Calculated properties

LDA predicts that a sheet of MoSSe (remark: doubtful) has a VBM depth below vacuum of 5.52 eV.
PBE0@PBE gives a sheet of Sn$_2$ZrPtS$_4$Se$_4$ (uniaxially strained in-plane by +3%, normal to a shortest lattice vector, remaining dimensions unchanged) a VBM depth below vacuum of 6.77 eV.